Calculated properties

interstitial O near the interface of amorphous HfO2 on amorphous SiO2, 2.2 Å into the amorphous SiO2 from interface 2, bonded to 1 O + 1 Si at charge 0, bonded to 1 Hf + 1 Si at charge -2; HISS (remark: one site in one model; includes a wider rearrangement of the stack; not converged with the cell's size; the same calculation in HSE06 missed its lab check); Et − Ev (0/-2), a-HfO₂: 1.93 eV
interstitial-type H defect near the boundary of non-crystalline HfO₂ on non-crystalline In₂O₃, on the a-HfO₂ side, 0.5 Å from interface 2, bonds: 1 O at charge +1, 2 In at charge -1; HSE06 hybrid DFT (remark: one site in one model; one charge is only metastable; its depth differs with its charge; this method missed its lab check); Et − Ev (+1/-1), a-HfO₂: 3.44 eV; EC − Et (+1/-1, a-HfO₂): 2.11 eV
interstitial-type H defect near the boundary of non-crystalline HfO₂ on non-crystalline Al₂O₃, on the a-HfO₂ side, 4.5 Å from interface 2, bonds: 1 O at charge +1, 2 Hf at charge -1; r2SCAN meta-GGA (remark: one site in one model; a metastable level in HSE06; the H stays a proton, with its electrons on the stack's own atoms; not converged with the cell's size; the same calculation in HSE06 missed its lab check); Et − Ev (0/-1), a-HfO₂: 1.21 eV
interstitial O near the interface of amorphous HfO2 on amorphous InGaZn4O7, 1.2 Å into the amorphous HfO2 from interface 1, bonded to 2 O at charge +2, bonded to 2 Hf + 1 Zn at charge -2; HSE06 hybrid DFT (remark: one site in one model; a metastable level; the glass itself may hold the carrier; the defect moves or rebonds away from this site; this method missed its lab check); Et − Ev (0/-1), a-HfO₂: 1.93 eV; EC − Et (0/-1, a-HfO₂): 3.62 eV
V_O near the a-HfO₂/1L-WSe₂ interface, 5.0 Å from interface 2 in a-HfO₂, coordinated by 3 Hf; HSE06+D3(BJ) (remark: one site in one model; one charge is only metastable; the defect moves or rebonds away from this site; a lower structure may be missing; this method missed its lab check); Et − Ev (+2/0), a-HfO₂: 4.22 eV; EC − Et (+2/0, a-HfO₂): 1.33 eV
interstitial-type O defect near the boundary of non-crystalline HfO₂ on non-crystalline InGaZnO₄, amorphous InGaZnO₄ layer, 1.4 Å away from interface 1, bonded to 1 oxygen when the charge is +2, and to 1 gallium and 3 zinc when it is -2; HSE06 hybrid DFT (remark: one site in one model; a metastable level; the glass itself may hold the carrier; includes a wider rearrangement of the stack; the defect moves or rebonds away from this site; this method missed its lab check); Et − Ev (-1/-2), a-HfO₂: 1.60 eV; EC − Et (-1/-2, a-HfO₂): 3.95 eV